Simulation summary

inverse spinel MgGa₂O₄ [Imma, no. 74], neutral antisite Ga on the Mg sublattice, 28-atom cell by r2SCAN+D3(BJ) -> calculated widest gap near the Fermi level 3.216 eV, calculated gap between filled and empty levels 0.000 eV
rhombohedral CoAg(112̄0) surface [R3̄m, no. 166], 9.5 Å film by DFT (PBEsol) (remark: doubtful: it includes the strain energy of another functional's geometry) -> surface energy 1.3 J/m²
monoclinic ordered Ga₀.₂₅Al₀.₇₅N [Pm, no. 6], Mg incorporated on the Al sublattice (site 3 of 3), 1 in 12 by DFT (PBEsol) (remark: doubtful) -> net spin moment of the cell 0.344 μB, largest spin moment on one atom 0.051 μB
monoclinic HSnPO₃ [Cc, no. 9], 2D form, 2 layers by DFT-LDA -> ionization energy 6.0 eV
orthorhombic ordered PbGe₀.₅Si₂.₅ [Cmm2, no. 35] by DFT (PBEsol) -> density of states within about 0.4 eV of the Fermi level 0.096 states/eV per atom
R-phase BiFeO₃ by HSEsol (remark: not the ground state) -> largest spin moment on one atom 4.033 μB; vs experimental value: ordered moment = 3.75 μB (R3c, for Fe)
hexagonal Ni₆GaSn [P6̄m2, no. 187] by DFT (PBE) -> lattice constant a 5.218 Å, lattice constant c 4.170 Å
A15 Nb₃Ga, Pb incorporated on the Ga sublattice, 1 in 8 by SevenNet-0 (machine-learned potential) -> substitution energy 1.1 eV
monoclinic ordered Ga₀.₆Al₀.₄P₀.₄As₀.₆ [Cm, no. 8], neutral antisite As on the P sublattice (next to 3 Al and 1 Ga), 30-atom cell by DFT (PBEsol) -> mean outward shift of the defect site's first shell of neighbours 0.062 Å, largest shift of a host atom 0.065 Å
ordered W₀.₅Mo₀.₅Te₁.₅S₀.₅, 2D form by DFT (PBE) -> mean distance to the nearest neighbour 2.578 Å, height between the outermost atoms 3.783 Å, lattice constant a 3.470 Å, lattice constant b 5.989 Å, mean distance from Te to its 3 nearest neighbours 2.746 Å, mean distance from S to its 3 nearest neighbours 2.427 Å
trigonal Sn₂SiGe₃ [P3m1, no. 156], Ga incorporated on the Sn sublattice (next to 4 Ge), 1 in 8 by DFT-LDA (remark: doubtful: it includes the strain energy of another functional's geometry) -> substitution energy -0.2 eV
lonsdaleite Ge(112̄0) surface, 10.0 Å film, hydrogen-capped by r2SCAN meta-GGA -> electron affinity 3.2 eV
pyrite-type PdSb₂(111) surface, 7.5 Å film by DFT (PBEsol) -> work function 4.3 eV
InAl3O6 [R3] by DFT (PBEsol) -> volume 9 Å³ per atom
Sn, (100) surface slab, about 9 Å thick by DFT (PBE) -> work function 4.0 eV
hexagonal TaNbCP(112̄0) surface [P6̄m2, no. 187], 8.1 Å film by DFT (PBE) -> work function 4.4 eV